Calculations on tetragonal GaGeMn4 (space group P4/nmm, tetragonal) with DFT (r2SCAN) yield a mass per unit volume of 7.16 g/cm³, a signed distance to the hull of all other phases (positive above) of 20 meV atom⁻¹, an energy of cohesion of 3.44 eV atom⁻¹ and a total DOS at the Fermi energy of 0.54 per eV per atom.
With r2SCAN+rVV10, we obtain for monoclinic GeIn2Se2 (space group P2_1/m, monoclinic) a mass per unit volume of 5.21 g/cm³, a signed distance to the hull of all other phases (positive above) of 54 meV atom⁻¹ and an energy of cohesion of 3.42 eV atom⁻¹.
Calculations on orthorhombic BaCuF6Fe (space group P2_12_12_1, orthorhombic) with r2SCAN+U yield a mass per unit volume of 4.70 g/cm³ and a signed distance to the hull of all other phases (positive above) of 63 meV atom⁻¹.
Calculations on trigonal As2MgSe6Zr (space group P-31m, trigonal) with r2SCAN+rVV10 yield a mass per unit volume of 5.27 g/cm³, a signed distance to the hull of all other phases (positive above) of 168 meV atom⁻¹ and an energy of cohesion of 3.68 eV atom⁻¹.
Calculations on rhombohedral O21Sr7Ta4Ti2 (space group R32, rhombohedral) (spin polarisation off) with DFT (r2SCAN) yield a mass per unit volume of 6.68 g/cm³ and an energy of cohesion of 6.69 eV atom⁻¹.
Calculations on RbKAgO(NO3) (space group P2) with DFT (r2SCAN) yield a mass per unit volume of 3.44 g/cm³, a signed distance to the hull of all other phases (positive above) of 65 meV atom⁻¹ and an energy of cohesion of 3.49 eV atom⁻¹.
With r2SCAN+rVV10, we obtain for YZn3Ga (space group I4mm) (no spin) a mass per unit volume of 6.71 g/cm³, an energy of cohesion of 2.95 eV atom⁻¹ and a total DOS at the Fermi energy of 0.325 per eV per atom.
With r2SCAN+U, we obtain for ZnCrF4 (space group Cmmm) a mass per unit volume of 4.44 g/cm³ and a signed distance to the hull of all other phases (positive above) of 69 meV atom⁻¹.
Calculations on Cu3InO3 (space group P-1) with DFT (r2SCAN) yield a mass per unit volume of 6.27 g/cm³, a signed distance to the hull of all other phases (positive above) of 108 meV atom⁻¹ and an energy of cohesion of 4.11 eV atom⁻¹.
With DFT (r2SCAN), we obtain for orthorhombic GeIr2O5 (space group Pmc2_1, orthorhombic) a mass per unit volume of 9.60 g/cm³, a signed distance to the hull of all other phases (positive above) of 281 meV atom⁻¹, an energy of cohesion of 4.98 eV atom⁻¹ and a total DOS at the Fermi energy of 0.27 per eV per atom.
With DFT (r2SCAN), we obtain for orthorhombic Mg2O5Rh2 (space group Pbam, orthorhombic) a mass per unit volume of 6.19 g/cm³ and an energy of cohesion of 4.95 eV atom⁻¹.
Calculations on monoclinic Fe2IrNi2 (space group C2/m, monoclinic) with DFT (r2SCAN) yield a mass per unit volume of 11.61 g/cm³, a signed distance to the hull of all other phases (positive above) of 76 meV atom⁻¹, an energy of cohesion of 5.23 eV atom⁻¹ and a total DOS at the Fermi energy of 0.56 per eV per atom.
Calculations on hexagonal C4CrSc3 (space group P6_3/mmc, hexagonal) with DFT (r2SCAN) yield a mass per unit volume of 4.17 g/cm³, a signed distance to the hull of all other phases (positive above) of 140 meV atom⁻¹, an energy of cohesion of 6.16 eV atom⁻¹ and a total DOS at the Fermi energy of 0.41 per eV per atom.
With DFT (r2SCAN), we obtain for orthorhombic N4SiWZn (space group Pna2_1, orthorhombic) a mass per unit volume of 6.12 g/cm³, a signed distance to the hull of all other phases (positive above) of 138 meV atom⁻¹ and an energy of cohesion of 5.37 eV atom⁻¹.
Calculations on trigonal mercuric iodide (space group P-3m1, trigonal) with r2SCAN+rVV10 yield a mass per unit volume of 6.95 g/cm³, a signed distance to the hull of all other phases (positive above) of 38 meV atom⁻¹ and an energy of cohesion of 1.51 eV atom⁻¹. Measurements on HgI2 (P42/nmc) find a cohesive energy of 1.31 eV per atom (heats of formation). Measurements on HgI2 (α, tetragonal, P42/nmc) find a density of 6.4 g/cm³.
With DFT (r2SCAN), we obtain for trigonal As2FeSc (space group P3m1, trigonal) a mass per unit volume of 4.92 g/cm³, a signed distance to the hull of all other phases (positive above) of 308 meV atom⁻¹, an energy of cohesion of 4.15 eV atom⁻¹ and a total DOS at the Fermi energy of 0.06 per eV per atom.
With r2SCAN+U, we obtain for monoclinic GeNiO5Pt (space group P2_1/c, monoclinic) a mass per unit volume of 8.37 g/cm³ and a signed distance to the hull of all other phases (positive above) of 49 meV atom⁻¹.
With DFT (r2SCAN), we obtain for hexagonal Fe6LiP4 (space group P-6m2, hexagonal) a mass per unit volume of 5.96 g/cm³, a signed distance to the hull of all other phases (positive above) of 33 meV atom⁻¹, an energy of cohesion of 4.31 eV atom⁻¹ and a total DOS at the Fermi energy of 0.49 per eV per atom.
With DFT (r2SCAN), we obtain for hexagonal manganese arsenide (space group P6_3/mmc, hexagonal) a mass per unit volume of 6.04 g/cm³, a signed distance to the hull of all other phases (positive above) of 36 meV atom⁻¹, an energy of cohesion of 3.46 eV atom⁻¹ and a total DOS at the Fermi energy of 0.33 per eV per atom. When MnAs (phase not stated) is measured, the density is 6.18 g/cm³ (hexagonal).
With r2SCAN+rVV10, we obtain for MgCO3·5H2O (space group P-1) a mass per unit volume of 1.83 g/cm³ and an energy of cohesion of 4.13 eV atom⁻¹.
With DFT (r2SCAN), we obtain for orthorhombic BeGa2GeN4 (space group C222_1, orthorhombic) a mass per unit volume of 5.39 g/cm³, a signed distance to the hull of all other phases (positive above) of 65 meV atom⁻¹ and an energy of cohesion of 4.71 eV atom⁻¹.
With r2SCAN+rVV10, we obtain for cubic bismuth selenide (space group Fd-3m, cubic) a mass per unit volume of 5.86 g/cm³, a signed distance to the hull of all other phases (positive above) of 295 meV atom⁻¹ and an energy of cohesion of 2.78 eV atom⁻¹. In experiments on Bi2Se3 (R-3m), the cohesive energy is 2.62 eV per atom (heats of formation). In experiments on Bi2Se3 (tetradymite, R-3m), the density is 7.51 g/cm³.
With r2SCAN+rVV10, we obtain for triclinic Au3SbSe4 (space group P-1, triclinic) a mass per unit volume of 8.71 g/cm³, a signed distance to the hull of all other phases (positive above) of 18 meV atom⁻¹ and an energy of cohesion of 3.26 eV atom⁻¹.
Calculations on monoclinic CaFeIn3O4 (space group Cm, monoclinic) with DFT (r2SCAN) yield a mass per unit volume of 6.61 g/cm³, a signed distance to the hull of all other phases (positive above) of 61 meV atom⁻¹ and an energy of cohesion of 4.51 eV atom⁻¹.